Computed values

bare W(110), surface W atom (bonded to H and 10 W, and to C and Mo of the adsorbate; 0.1 Å above the adsorbate-free surface's top heavy atom) beside intact adsorbed Mo(C6H6)2, coverage 0.88 per nm² by r2SCAN ΔSCF on r2SCAN+rVV10 geometries (remark: its lab check passed, but had no case like this; partly dissociated, with a bond stretched by over 18%) -> W 4f7/2 BE (vs. E_F, one-point calibration to experiment) 31.34 eV, ΔBE(W 4f7/2) vs. the substrate peak -0.05 eV, W 4f7/2 initial-state shift vs. the substrate line 0.07 eV, final-state term of ΔE_B(W 4f7/2) relative to the substrate peak -0.12 eV